Zr3Pt4Si4 (No. 12) | HSEsol | DOS near EF (about ±0.4 eV): 0.224 states/eV per atom
Zr2Ta3C5 (No. 12) | r2SCAN meta-GGA | DOS near EF (about ±0.4 eV): 0.262 states/eV per atom
TiTaRu2 (No. 65) | DFT (PBEsol) | DOS near EF (about ±0.4 eV): 0.849 states/eV per atom
TiWCr2N2 (No. 99), S substitutional on N (next to 1 Cr, 1 Ti and 4 W), 1 out of 8 | optB88-vdW | DOS near EF (about ±0.4 eV): 0.522 states/eV per atom
Ti3NiS6 (P-31c), Zr substituting for Ti (site 2 of 2), 1 in 12 | OFR2 | DOS near EF (about ±0.4 eV): 0.450 states/eV per atom
MgIrRhAl (No. 216) | DFT (PBEsol) | DOS near EF (about ±0.4 eV): 0.325 states/eV per atom
TiCu4ZnAl2 (P4/mmm) | SG4 | DOS near EF (about ±0.4 eV): 0.399 states/eV per atom
TaMoS3Te (No. 6) | r²SCAN+rVV10 | DOS near EF (about ±0.4 eV): 0.324 states/eV per atom
CaRh3GaGe (No. 187) | r2SCAN meta-GGA | DOS near EF (about ±0.4 eV): 0.460 states/eV per atom
Hf2TaSe6, neutral Se vacancy (next to 3 Hf) in a sheet, 27-atom cell | DFT (PBEsol) (remark: doubtful) | DOS near EF (about ±0.4 eV): 0.381 states/eV per atom
Sc4Ir2Zn (C2/m) | DFT (PBEsol) | DOS near EF (about ±0.4 eV): 0.695 states/eV per atom
Ni2GaO4 (No. 141), Pt substitutional on Ni, 1 out of 8 | HISS (remark: doubtful: the cell isn't fully relaxed) | DOS near EF (about ±0.4 eV): 0.000 states/eV per atom | net spin magnetic moment per cell: 12 Bohr magnetons | maximum spin magnetic moment on a single atom: 1.752 Bohr magnetons
A15 Nb3Ir | optB88-vdW (remark: doubtful: the average over energy may be far from the value at the Fermi level itself, and can even change the other way) | DOS near EF (about ±0.4 eV): 0.797 states/eV per atom
TaRh2Zn (I4/mmm) | r2SCAN meta-GGA | DOS near EF (about ±0.4 eV): 0.306 states/eV per atom
NiTeS2 (No. 166), neutral Te vacancy, 28-site supercell | DFT (PBEsol) | DOS near EF (about ±0.4 eV): 0.588 states/eV per atom
CaRuPd2Ga4 (No. 166), Sr substitutional on Ca, 1 out of 4 | r2SCAN meta-GGA | DOS near EF (about ±0.4 eV): 0.387 states/eV per atom
PtTe5 (No. 10) | DFT (PBEsol) | DOS near EF (about ±0.4 eV): 0.365 states/eV per atom
HfZr3Co4 (No. 47) | HSE06 hybrid DFT | DOS near EF (about ±0.4 eV): 0.878 states/eV per atom
CoCuAl4 (P3m1), Ga substituting for Al (next to 9 Al and 3 Cu), 1 in 16 | optB88-vdW | DOS near EF (about ±0.4 eV): 0.486 states/eV per atom | near-EF spin polarization: -13.59 % | net spin magnetic moment per cell: 2.141 Bohr magnetons | maximum spin magnetic moment on a single atom: 0.578 Bohr magnetons
Sc3O (No. 182), neutral C at an interstitial site, 24-site supercell | mBEEF | DOS near EF (about ±0.4 eV): 1.014 states/eV per atom
SrMgIrO6 (No. 149) | r2SCAN meta-GGA | DOS near EF (about ±0.4 eV): 0.546 states/eV per atom
SrPt2In2 (No. 2), Ga substitutional on In (4-fold site), 1 out of 12 | r2SCAN meta-GGA | DOS near EF (about ±0.4 eV): 0.450 states/eV per atom
2H-silver nickelate (No. 194), neutral Ni vacancy, 32-site supercell | DFT (PBEsol) | DOS near EF (about ±0.4 eV): 0.500 states/eV per atom | near-EF spin polarization: 23.48 % | net spin magnetic moment per cell: 2.542 Bohr magnetons | maximum spin magnetic moment on a single atom: 0.703 Bohr magnetons
Ba2V5O9 (No. 123), neutral Ba-on-vanadium antisite defect (6-fold site), 32-site supercell | r2SCAN meta-GGA | DOS near EF (about ±0.4 eV): 0.281 states/eV per atom
CaPd4P2 (No. 136) | DFT (PBEsol) | DOS near EF (about ±0.4 eV): 0.503 states/eV per atom
SrCa2YPd (No. 123) | HSEsol | DOS near EF (about ±0.4 eV): 0.731 states/eV per atom
Ti2Ni9Sb (No. 123), neutral Ni vacancy (site 2 of 4), 48-site supercell | DFT-LDA | DOS near EF (about ±0.4 eV): 0.519 states/eV per atom
Co3Si (I4/mcm), Ge substituting for Si, 1 in 8 | GAM | DOS near EF (about ±0.4 eV): 1.147 states/eV per atom | near-EF spin polarization: -68.49 % | net spin magnetic moment per cell: 25.04 Bohr magnetons | maximum spin magnetic moment on a single atom: 1.172 Bohr magnetons
delta′-Ti2N (I41/amd), Si substituting for Ti, 5% Si | DFT (PBEsol) | DOS near EF (about ±0.4 eV): 0.484 states/eV per atom
YZr2Ga9 (No. 123) | DFT-LDA (remark: doubtful) | DOS near EF (about ±0.4 eV): 0.371 states/eV per atom
SrCa2YPt (No. 123), neutral native Y interstitial, 30-site supercell | r²SCAN+D3(BJ)-ATM (remark: doubtful: the cell, or its vacuum, may be too small for this result) | DOS near EF (about ±0.4 eV): 0.972 states/eV per atom
U2Pt2In (No. 127) | HSE03 (remark: not the ground state) | DOS near EF (about ±0.4 eV): 0.601 states/eV per atom | near-EF spin polarization: 7.00 % | maximum spin magnetic moment on a single atom: 1.968 Bohr magnetons